DFT results

Compound & Space group & Case & Theory & Remark & Result \\
\hline
Ti atom dissolved interstitially in amorphous AlN & - & in charge state +4, E$_{F}$ = (E$_{VBM}$ + E$_{CBM}$)/2, averaged over the most favourable site per cell & PBEsol on r2SCAN geometries & not checked against measurements; a learned potential made the glass & heat of solution relative to bulk Ti 1.11 eV; solution energy relative to a free titanium atom -4.71 eV \\
gaseous MnCp(CO)2(CNMe) & - & name: dicarbonyl(cyclopentadienyl)(methyl isocyanide)manganese & B2GP-PLYP-D3(BJ)//ωB97X-D3(BJ) & not checked against measurements; spin-contaminated; the ion is at best metastable; a dipole-bound anion wouldn't show in this basis & adiabatic electron affinity (AEA) -0.58 eV \\
a-SiO$_{2}$ surface at a coverage of 4.1 OH/nm² & - & band of the umbrella of CH3 bonded to C (mixed with the wag of CH2 bonded to C and N; 2 modes per cell) at the reacting site before the step O-H* + (O)2Hf(NEtMe)2* → (O)3Hf(NEtMe)* + HNEtMe (earlier: Hf(NEtMe)4 binds at O-H and loses NEtMe as HNEtMe, then the grafted group loses NEtMe as HNEtMe to another O-H), A$_{cell}$ = 1.5 nm² & r2SCAN+rVV10 & such values missed their lab check in r2SCAN+rVV10; one small patch, and a learned potential made the glass & ν̃_harm of the band's lowest-wavenumber component 1369 cm^-1; harmonic vibrational frequency of the band's highest mode 1392 cm^-1 \\
bare hexagonal La$_{2}$O$_{3}$(0001) surface & - & F atom (in F4S; bonded to S; F-S 1.63 Å) of reacted SF6 (split into F4S (on La) and 2 × F (on La)), coverage 0.83 × 10¹⁴ cm⁻² & HSE06 ΔSCF on r2SCAN+rVV10 geometries & its lab check passed, but had no case like this; other products may be lower; a little less sure, as it converged slowly & BE(F 1s) relative to E$_{vac}$ of the surface prior to adsorption (single-line experimental calibration) 691.75 eV \\
single Bi atom adsorbed at a close-packed step of Nb(110) & - & - & transition-state theory on PBEsol & the same calculation in r2SCAN+rVV10 missed its lab check on barriers & per-path rate constant for hopping along the foot of the step at 25 °C 16000 s⁻¹; per-path rate constant for hopping along the foot of the step at 100 °C 640000 s⁻¹; per-path rate constant for hopping along the foot of the step at 250 °C 4.3e+07 s⁻¹; per-path rate constant for hopping along the foot of the step at 400 °C 4.4e+08 s⁻¹ \\
(100)-oriented silicon with 8.5 × 10¹⁴ fluorine atoms/cm² added to its bare p(2×2) asymmetric-dimer surface & - & one impact of a neutral 25 eV Ar atom, normal incidence, aimed 0.1 Å from the highest Si atom, on a line passing 0.78 Å from an F 1.4 Å above the top and 0.10 Å from an Si at the top, slab at 0 K & DFT (r2SCAN) & not checked against measurements; one trajectory, not a mean & post-impact energy of the relaxed slab and all species leaving it, kinetic energy excluded, with respect to the original slab and the isolated projectile 3.56 eV \\
missing In atom with 2 H atoms added, near the boundary of amorphous HfO$_{2}$ on amorphous In$_{2}$O$_{3}$ & - & 3.0 Å from interface 1 on the amorphous In$_{2}$O$_{3}$ side & hybrid DFT (HSE06) & one site in one model; this method missed its lab check & Fermi-contact term A$_{iso}$ for O-17, atom of highest spin density, q = +2 -29.8 MHz \\
V2N & P-31m & Fe migration by the vacancy mechanism, on V's site, paired with a vacancy of V & optB86b-vdW on r2SCAN geometries & the same calculation in r2SCAN missed its lab check & Q at fixed vacancy concentration 2.05 eV \\